Computed values

According to DFT (PBEsol), tetragonal Al5 Ir1 Pt4 (space group P4/m, #83) has a calculated band gap of 0.0 eV.